Calculated properties

1. InGaZnO4 quenched into the amorphous state at 3 K ps⁻¹, Zn atom (bonded to 4 O; 2.37 Å from the defect) at interstitial H (charge +1; as a hydroxyl; nearest metals Zn at 2.4 Å, Zn at 2.4 Å, In at 2.6 Å, Zn at 2.7 Å and In at 2.9 Å): HSE06 on r2SCAN geometries (remark: such values missed their lab check; a learned potential made the glass) QCC C_Q for Zn-67 -12.9 MHz